First-principles data

r2SCAN on r2SCAN+rVV10 geometries gives a Cl atom (in Cl5W; bonded to W; Cl-W 2.27 Å; one of 3 alike) of reacted WCl6 (split into Cl5W (on Hf and O) and Cl (on Hf)) on a-HfO₂ (6.7 OH/nm²) (adsorption density 0.84 nm⁻²) (remark: one small patch, and a learned potential made the glass; other products may be lower) an atoms-in-molecules (AIM) charge on Cl in the ground state of -0.42 e and a full span of initial-state Cl 2p3/2 XPS shifts within the set of like atoms (highest − lowest) of 0.71 eV.